DFT results

[r²SCAN] BaPtGaAl2 [I4mm]: average net Bader charge per Ba atom = 1.22 e, average net Bader charge per Pt atom = -2.70 e, average net Bader charge per Ga atom = -1.18 e, average net Bader charge per Al atom = 1.33 e
[r²SCAN] TaRuAu [I4mm]: electronic density of states N(E_F) with SO coupling = 0.08 per eV per atom
[HSE06] Na3Li2IO6 [C2/m]: calculated smallest direct gap = 4.39 eV, calculated band gap including spin-orbit coupling = 4.23 eV, calculated minimum direct band gap with spin-orbit coupling = 4.40 eV
[r²SCAN] Ti4GePN2 [P-6m2]: spectral width of the indefinite-permittivity range = 0.00 eV, average interband contribution to Im(ε) in the 800–2500 nm range = 38
[r²SCAN] Cs3Rb2OsO6 [C2/m]: cesium 5p occupation number per atom = 5.9, occupied Cs 5p band center relative to the valence band maximum = -9.68 eV, rubidium 4p occupation number per atom = 5.9, occupied Rb 4p band center relative to the valence band maximum = -11.60 eV, osmium 5d occupation number per atom = 4.9, occupied Os 5d band center relative to the valence band maximum = -6.06 eV
[r²SCAN] YMgNi [C2/m]: plasma frequency ω_p = 3.78 eV, Fermi-surface rms average of v_F = 4.06 ×10⁵ m/s, bulk resistivity × electron mean free path = 14.9 ×10⁻¹⁶ Ω m², minimum plasma energy ħω_p = 3.06 eV, largest principal value of ω_p = 4.27 eV, best-axis ρλ = 11.9 ×10⁻¹⁶ Ω m²
[r2SCAN+U] MgCrF6 [R-3]: in-plane (ab) hole effective mass = 9.2 m_e, hole effective mass along c = 21 m_e
[r²SCAN] Rh2Zn5 [Pbam]: nearest-neighbour Zn–Zn distance = 2.45 Å, d_NN(Rh–Zn) = 2.54 Å
[r2SCAN+rVV10 shifted to the HSE06 gap] Rb2MgGeCl6 [Fm-3m]: refractive index in the long-wavelength limit = 1.84, optical dielectric constant = 3.39, 589 nm refractive index = 1.89, Abbe's number = 23, optical absorption edge at 1 μm⁻¹ (direct transitions only) = 4.39 eV, calculated absorption onset relative to the band gap = 0.38 eV
[r²SCAN] FeCoPt [I4mm]: elastic stiffness C11 = 259 GPa, elastic stiffness C12 = 181 GPa, elastic stiffness C13 = 190 GPa, elastic stiffness C33 = 264 GPa, elastic stiffness C44 = 135 GPa, elastic stiffness C66 = 122 GPa
[r²SCAN] Sc8SnSb5 [I-4]: bulk modulus = 76 GPa
[r²SCAN] CaNiPdP2 [I-4m2]: average net Bader charge per Ca atom = 1.40 e, average net Bader charge per Ni atom = 0.09 e, average net Bader charge per Pd atom = -0.33 e, average net Bader charge per P atom = -0.58 e
[r²SCAN] MnNi5 [Cmmm]: magnetization M = 1.17 Bohr magnetons per atom
[r²SCAN] chalcopyrite silver gallium sulfide: DOS effective mass m_d* of the conduction band = 0.18 m_e, CB effective density of states at 300 K = 2e+18 cm⁻³, splitting between the lowest and second-lowest conduction bands = 1.50 eV, hole effective mass m_p* = 1.0 m_e, density of states effective mass of holes = 1.2 m_e, 300 K effective density of valence-band states N_V = 3.3e+19 cm⁻³
[r2SCAN+rVV10] La5Ge2Se2 [Cmce]: germanium 4p occupation number per atom = 2.8, barycentre of the filled part of the Ge 4p band referenced to the Fermi energy = -1.97 eV, selenium 4p occupation number per atom = 4.4, barycentre of the filled part of the Se 4p band referenced to the Fermi energy = -4.33 eV
[r²SCAN] Ni4AlGe3 [Cm]: elastic stiffness C11 = 211 GPa, elastic stiffness C12 = 110 GPa, elastic stiffness C13 = 113 GPa, elastic stiffness C22 = 260 GPa, elastic stiffness C23 = 103 GPa, elastic stiffness C33 = 295 GPa